First-principles data

Task: estimate the PBE0 result for SnPbSr3Ba3O2 (#115) (remark: doubtful: it includes the strain energy of another functional's geometry).
Answer: mixing enthalpy with respect to P4/mmm Sr6PbSnO2 and P4/mmm Ba6PbSnO2 14.54 meV/atom